the gas-phase dissociative electron attachment e⁻ + TiCp2 → TiCp⁻ + Cp
functional: ωB97M-V//ωB97X-D3(BJ)
remark: not checked against measurements; a ground state's spin is unsure
thermochemical threshold Eth(0 K): 4.33 eV

CCHCHCO/Rh(111) adsorption system
functional: r²SCAN+rVV10//rev-vdW-DF2
remark: the same calculation in rev-vdW-DF2 missed its lab check; the slab's lower magnetic state isn't used
energy of formation from CH4(g), H2O(g) and H2(g): 4.57 eV

splitting of surface-bound CH3OH into surface-bound CH2OH and one hydrogen adatom on the (001) face of beta-Mo2N terminated by molybdenum and nitrogen
functional: rev-vdW-DF2
breaking C-H bond distance at the TS: 1.45 Å
TS imaginary mode frequency with a frozen slab (absolute value): 1008 cm^-1
Bader charge on the adsorbate in the transition state (net): -0.35 e
change in forward activation energy on including zero-point energy: -0.16 eV

gas-phase ion-pair formation e⁻ + In(hfac) → In⁺ + hfac⁻ + e⁻, hfac: hexafluoroacetylacetonato
functional: B2GP-PLYP-D3(BJ)//ωB97X-D3(BJ)
remark: not checked against measurements
thermochemical threshold Eth(0 K): 6.06 eV

Si(100)-(2×1), with one Cl on each dimer atom, one impact of a neutral 35 eV Ar atom, incident along the normal, aimed at a point 0.1 Å from the middle of the widest gap between the top atoms, on a line that passes 1.90 Å from Si 1.2 Å below the top and 0.15 Å from Si 2.5 Å below the top, slab at 0 K, at the moment of the greatest force on the projectile
functional: r²SCAN molecular dynamics
remark: one trajectory, not a mean
projectile force F_proj: 44.0 eV/Å
separation between the projectile and its nearest Si neighbour: 1.49 Å
instantaneous projectile kinetic energy: 9.47 eV

gas-phase dissociative electron attachment e⁻ + Hf(OMe)4(CO) → Hf(OMe)3(CO) + OCH3⁻
functional: ωB97M-V//ωB97X-D3(BJ)
remark: not checked against measurements
thermochemical threshold Eth(0 K): 3.05 eV

amorphous Ta2O5 with 4.7 OH per nm², reaction C4H12NSi* + H2O → C4H13NOSi + H* at a full inhibitor layer of bis(dimethylamino)dimethylsilane (bound by SiMe2(NMe2)2 + H* → SiC4H12N* + C2H7N; 3.1 per nm²), 1.27 nm² cell
functional: ωB97M-V//r²SCAN+rVV10
remark: r2SCAN+rVV10 missed its lab check on layers' densities and losses; one patch of a glass that a learned potential made; the slab has a lower form
reaction energy from the separated reactants to the adsorbed products: -0.30 eV
overall reaction energy, separated reactants to separated products: 0.79 eV
desorption energy E_des of the gas-phase product: 1.09 eV

the gas-phase dissociative electron attachment e⁻ + MoH2Cl3 → MoHCl3⁻ + H
functional: PBE0-D3(BJ)//ωB97X-D3(BJ)
remark: not checked against measurements
thermochemical threshold Eth(0 K): -0.58 eV

clean (111) facet of Cu, reaction Ru(EtCp)(dmpd) → Ru(dmpd)* + EtCp* (Ru(EtCp)(dmpd) = (2,4-dimethylpentadienyl)(ethylcyclopentadienyl)ruthenium), surface cell area 0.88 nm²
functional: RPBE//r²SCAN+rVV10
remark: not checked against measurements
reaction energy from the separated reactants to the adsorbed products: 2.43 eV

La3Te4 (space group I-43d), r2SCAN structure
functional: PBEsol + Boltzmann transport with a constant mean free path
remark: the same calculation in r2SCAN missed its lab check; without dispersion, so weakly bound layers or chains may lie too far apart
single-band carrier concentration at 295 K from the absolute value of the mean RH: 0.469 ×10²² cm⁻³
Hall mobility μH at 295 K per nanometer of mean free path: 4.50 cm²/(V s)

CH3CHNCH3/Ru(10-11) adsorption system
functional: detailed balance with unit sticking on r²SCAN+rVV10//rev-vdW-DF2
remark: the same calculation in rev-vdW-DF2 missed its lab check on binding energies
common logarithm of the desorption rate coefficient k_des in s⁻¹ at 200 °C: -9.0
common logarithm of the desorption rate coefficient k_des in s⁻¹ at 300 °C: -4.2
common logarithm of the desorption rate coefficient k_des in s⁻¹ at 400 °C: -0.9

initially bare Mo(100), after adsorbing 2.5 N per nm², reaction NH3(g) → N(surface) + 3/2 H2(g), 0.79 nm² cell
functional: rev-vdW-DF2//r²SCAN+rVV10
remark: r2SCAN+rVV10 missed its lab check; r2SCAN+rVV10's magnetism here may be an artefact
integral reaction energy at this coverage, averaged from zero coverage: -1.67 eV

isolated neutral Kr–Lu atom pair, lowest electronic state found, positive when Lu carries the partial positive charge
functional: scalar-relativistic r²SCAN
permanent dipole moment (PDM) at R = 0.35 Å: -1.42 D
permanent dipole moment (PDM) at R = 0.4 Å: 0.76 D
permanent dipole moment (PDM) at R = 0.45 Å: 2.88 D
permanent dipole moment (PDM) at R = 0.5 Å: 0.92 D
permanent dipole moment (PDM) at R = 0.6 Å: -2.44 D
permanent dipole moment (PDM) at R = 0.7 Å: -2.64 D

hexagonal Al3Ir (space group No. 194)
functional: RPBE
remark: not checked against measurements; the lattice has imaginary phonons at 295 K in one or more functionals
ballistic conductance per unit area across the (0001) plane: 0.385 ×10¹⁵ S/m²
ballistic conductance per unit area across the (10-10) plane: 0.257 ×10¹⁵ S/m²
ballistic conductance per unit area across the (11-20) plane: 0.262 ×10¹⁵ S/m²
ballistic conductance per unit area across the (10-11) plane: 0.291 ×10¹⁵ S/m²
direction-averaged specific Sharvin conductance: 0.305 ×10¹⁵ S/m²

reaction of TaBr5 with HCl to form TaBr4Cl and HBr in the gas phase
functional: r²SCAN-D4//ωB97X-D3(BJ)
remark: the same calculation in ωB97M-V missed its lab check on transition metals' reaction enthalpies
heat of reaction ΔH at 298 K: -4.6 kJ/mol

vacant N site near the junction of Si3N4 with the (001) surface of Si, 0.2 Å deep in the a-Si3N4 layer measured from interface 2, bonded to 3 Si
functional: HSE06
remark: one site in one model; a nearby site is lower; a lower state of another sort isn't counted; this method missed its lab check
effective correlation energy U_eff at charge state +2: -0.08 eV
effective correlation energy U_eff at charge state +1: 0.64 eV
effective correlation energy U_eff at charge state 0: 0.08 eV